CoNiGeSi (Pm) / MACE-MPA-0 (machine-learned potential) / K_0: 164 GPa
GeSiC2 (R3m) / r2SCAN+rVV10 / cell parameter a: 2.909 Å / lattice parameter c: 39.47 Å / crystallographic density D_x: 4.296 g/cm^3 / ⟨d_NN⟩: 1.842 Å